Simulation summary

We ran HSE on Zr₄Ru₇Si₆ [Im-3m] and found that its electronic DOS in a window of about ±0.4 eV centered on the Fermi energy is 0.318 states/eV per atom.
When LiMnPt₂Sn₂ [P-4m2] is calculated with GGA-PBEsol, the electronic DOS in a window of about ±0.4 eV centered on the Fermi energy is 0.556 states/eV per atom, the spin polarization near EF is -18.82 %, the Voigt–Reuss–Hill shear modulus is 22.83 GPa, the polycrystalline Young's modulus (Hill) is 63.72 GPa, the highest spin moment of any atom is 3.719 Bohr magnetons and the E_mix (ref. LiPtSn and MnPtSn, both F-43m) is 3.303 meV per atom.